Computed values

Calculations on the Ru_Ti defect in rutile (TiO2) (charge 0, S = 1, approximately D2h symmetry) with DD-PBE0 on HSE06 geometries yield a summed spin population Σρ(O) of 0.51 electrons, a summed spin population Σρ(Ru) of 1.44 electrons and a summed spin population Σρ(Ti) of 0.05 electrons.
Calculations on Sn_Si–P_Si in alpha-quartz SiO2 (0 charge state, S = 1/2, symmetry close to C1) with DD-PBE0 on HSE06 geometries yield a summed spin population Σρ(O) of 0.49 electrons, a summed spin population Σρ(P) of 0.00 electrons, a summed spin population Σρ(Si) of 0.01 electrons and a summed spin population Σρ(Sn) of 0.49 electrons.
With r²SCAN on HSE06 geometries, we obtain for the Pd_Zr defect in monoclinic ZrO2 (+1 charge state, S = 1/2, symmetry close to C1) (remark: a lower, rearranged state exists) a summed spin population Σρ(O) of 0.92 electrons, a summed spin population Σρ(Pd) of 0.10 electrons and a summed spin population Σρ(Zr) of -0.03 electrons.
With PBEsol on HSE06 geometries, we obtain for Zn_Sn–Ta_Sn in cassiterite (SnO2) (q = +1, S = 1, approximate C1 symmetry) (remark: not a gapped ground state in this method) a summed spin population Σρ(O) of 2.03 electrons, a summed spin population Σρ(Sn) of -0.05 electrons, a summed spin population Σρ(Ta) of 0.00 electrons and a summed spin population Σρ(Zn) of 0.02 electrons.
Calculations on the Tc_Ti defect in tetragonal SrTiO3 (Q = -1, S = 1, pseudo-C2h symmetry) with PBEsol on HSE06 geometries (remark: some of the distortion may be the host's own) yield a summed spin population Σρ(O) of 0.50 electrons, a summed spin population Σρ(Sr) of 0.01 electrons, a summed spin population Σρ(Tc) of 1.37 electrons and a summed spin population Σρ(Ti) of 0.12 electrons.
With PBEsol on HSE06 geometries, we obtain for P_Si–P_Si in zircon-type ZrSiO4 (Q = +1, S = 1/2, point group ~Cs) (remark: this charge is never the stable one) a summed spin population Σρ(O) of 0.21 electrons, a summed spin population Σρ(P) of 0.01 electrons, a summed spin population Σρ(Si) of 0.02 electrons and a summed spin population Σρ(Zr) of 0.76 electrons.
Calculations on Rh on Zn's site in wurtzite ZnO [P63mc] (charge +2, spin 1/2, about Cs symmetry) with DD-PBE0 on HSE06 geometries yield a summed spin population Σρ(O) of 0.35 electrons, a summed spin population Σρ(Rh) of 0.63 electrons and a summed spin population Σρ(Zn) of 0.03 electrons.